Simulation summary

crystal, symmetry, system, method, result
AcCuAs₂, #11, -, r2SCAN+rVV10, compression modulus 82 GPa
Ir₉CdSn₈Bi₂, #164, -, r²SCAN, magnetic moment 0.00 μ_B/atom
Ni₄Al₃Si₅, #160, (0001) surface plane, RPBE, CO adsorption energy (RPBE) -0.60 eV
Nb₃PbC₂S₂, #166, -, r²SCAN, modulus of rigidity 42 GPa; tensile modulus 115 GPa
In2Hf3S6, P-31m, -, r²SCAN, magnetic moment 0.00 μ_B/atom
Ba2SrMgTa2O9, P63/mmc, -, r²SCAN, E_f -3.26 eV/atom
NaSnP, #186, -, HSE, computed Eg (direct) 1.51 eV
Cs₂TeO₄, #62, -, HSE, computed energy gap 4.98 eV
InAl₂N₃, #36, -, r2SCAN+rVV10, E_f -1.16 eV/atom
Mg₃HfSn₄I₁₈, #143, (2-1-16) surface plane, r²SCAN, surface energy σ 0.10 J m-2
B₅C₆N₅, #9, (110) surface plane, r²SCAN, surface energy σ 0.68 J m-2
PtGe₂O₆, #60, -, HSE, computed Eg (direct) 3.28 eV; bandgap calculated with spin–orbit coupling (SOC) 3.29 eV